1. Ir4La2GeAs3 [P-4m2, No. 115]: HISS density of states within about 0.4 eV of the Fermi energy 0.317 states/eV per atom
2. Sr3Mg4Au4 [Immm], neutral Mg-on-Au antisite (8-fold site), 33-atom cell: TASK density of states within about 0.4 eV of the Fermi energy 0.455 states/eV per atom
3. AgTi2 [I4/mmm, No. 139], Si-on-Ag substitution, substitution level 1/9: r2SCAN density of states within about 0.4 eV of the Fermi energy 0.812 states/eV per atom
4. V2MgO4 [P3m1, No. 156], Sn-on-vanadium substitution (site 6 of 6), substitution level 1/12: r²SCAN+rVV10 density of states within about 0.4 eV of the Fermi energy 0.385 states/eV per atom, electron spin polarization in an energy window around EF 98.02 %, total magnetic moment per cell 21 μB, largest on-site spin moment 1.625 μB
5. BiZrSc [I4/mmm, No. 139], neutral Bi interstitial, 30-site supercell: HSE06 density of states within about 0.4 eV of the Fermi energy 0.580 states/eV per atom
6. Cu3Ni2 [C2/m, No. 12]: HSE06 density of states within about 0.4 eV of the Fermi energy 0.280 states/eV per atom, electron spin polarization in an energy window around EF -21.29 %, largest on-site spin moment 0.870 μB
7. ReMo3S7Te [Pm, No. 6]: MS0 density of states within about 0.4 eV of the Fermi energy 0.281 states/eV per atom, electron spin polarization in an energy window around EF 8.98 %, largest on-site spin moment 0.256 μB
8. La4Cu3S4O4 [Fmm2], neutral O vacancy (site 2 of 2), 30-atom cell: r2SCAN density of states within about 0.4 eV of the Fermi energy 0.005 states/eV per atom
9. HfNbRh6 [P4/mmm], neutral Hf-on-Rh antisite (site 1 of 2), 32-atom cell: HISS density of states within about 0.4 eV of the Fermi energy 0.396 states/eV per atom
10. Au4Pd5Mg4 [P-1, No. 2], Zn-on-Pd substitution (next to 3 Au, 5 Mg and 4 Pd), substitution level 1/10: HSE06 density of states within about 0.4 eV of the Fermi energy 0.268 states/eV per atom
11. PtMgLiSb [F-43m, No. 216], neutral Pt-on-Sb antisite defect, 32-site supercell: PBEsol density of states within about 0.4 eV of the Fermi energy 0.209 states/eV per atom
12. HfCuSn [P31m]: HSE06 density of states within about 0.4 eV of the Fermi energy 0.338 states/eV per atom
13. NbZr2HfN4 [P4/mmm, No. 123]: HSE06 density of states within about 0.4 eV of the Fermi energy 0.265 states/eV per atom
14. Pt3Ti5 [P-4m2, No. 115], Au-on-Pt substitution (12-fold site), substitution level 1/12: r²SCAN+rVV10 density of states within about 0.4 eV of the Fermi energy 0.787 states/eV per atom
15. AlCoTi2 [I4/mmm, No. 139], neutral vacancy on the Al sublattice, 32-site supercell: r2SCAN (remark: doubtful: the cells may be in different spin or electronic states, so their differences needn't come from the stated change) density of states within about 0.4 eV of the Fermi energy 0.790 states/eV per atom, electron spin polarization in an energy window around EF 4.64 %, total magnetic moment per cell 9.827 μB
16. WB [C2/c, No. 15], F-on-B substitution, substitution level 1/14: r²SCAN+SOC density of states within about 0.4 eV of the Fermi energy 0.369 states/eV per atom
17. AlV3Zr2 [R-3m, No. 166]: PBEsol density of states within about 0.4 eV of the Fermi energy 1.504 states/eV per atom
18. Al6Ag2NiCo3 [I4mm, No. 107]: PBEsol density of states within about 0.4 eV of the Fermi energy 0.463 states/eV per atom, electron spin polarization in an energy window around EF 6.17 %, modulus of rigidity (Hill average) 63.69 GPa, Young's modulus E in the Hill approximation 167.1 GPa, Γ-point frequency of the computational cell's topmost phonon branch 369.3 cm^-1, largest on-site spin moment 0.387 μB
19. rock-salt HfN, Mn-on-Hf substitution, dopant: Mn, 6.25%: r2SCAN (remark: doubtful: the run may have ended in a false, metastable or unconverged electronic or spin state) density of states within about 0.4 eV of the Fermi energy 0.314 states/eV per atom, total magnetic moment per cell 0.005 μB, largest on-site spin moment 0.003 μB
20. AlPtO4 [I41md, No. 109], N-on-O substitution (next to 2 Al and 1 Pt), substitution level 1/16: r2SCAN density of states within about 0.4 eV of the Fermi energy 0.409 states/eV per atom
21. Sn2Zr3HfN2 [P3m1, No. 156]: TPSS (remark: doubtful) density of states within about 0.4 eV of the Fermi energy 0.474 states/eV per atom
22. Sr4MgZn3 [I4/mmm]: WC density of states within about 0.4 eV of the Fermi energy 0.710 states/eV per atom
23. ZrHfC [P3m1, No. 156], neutral vacancy on the Zr sublattice, 27-site supercell: r2SCAN density of states within about 0.4 eV of the Fermi energy 0.673 states/eV per atom
24. W2TaS4Se2 [Cm, No. 8], neutral vacancy on the S sublattice (site 2 of 4), 27-site supercell: PBEsol density of states within about 0.4 eV of the Fermi energy 0.356 states/eV per atom